Compound	Symmetry	Case	Method	Remark	Result
In$_{2}$NaAgTe$_{4}$	Pmm2	-	HSE06 hybrid DFT	doubtful: it includes the strain energy of another functional's geometry	relative energy vs. I$\bar{4}$2m ordering -1.159 meV atom⁻¹
Ba$_{4}$O$_{2}$TeSe	Amm2	-	r2SCAN meta-GGA	-	mean atomic volume 32 Å³ per atom
Sn$_{4}$SeS$_{3}$	Pm	biaxial ε$_{∥}$ = -2.4%, (010) plane	PET-MAD-S 1.6 (machine-learned potential)	-	mean atomic volume 25 Å³ per atom
Sn$_{7}$Au$_{2}$Ca	I4/mmm	-	GGA-PBEsol	-	mean atomic volume 26 Å³ per atom
C$_{4}$H$_{3}$N$_{3}$	Pc	under 3 GPa pressure	RS-DDH	-	calculated bandgap energy 6.6 eV
Ir$_{7}$CoPd$_{4}$	C2	-	WC	-	N(E) within ~0.4 eV of E$_{F}$ 1.181 states/eV per atom; near-E$_{F}$ spin polarization -0.71 %; maximum atom-resolved spin moment 1.761 μB
GaBa	P$\bar{1}$	-	HISS	-	N(E) within ~0.2 eV of E$_{F}$ 0.463 states/eV per atom
Bi$_{6}$TeO$_{12}$	R$\bar{3}$	-	GGA-PBEsol	-	E$_{form}$ -1.3 eV per atom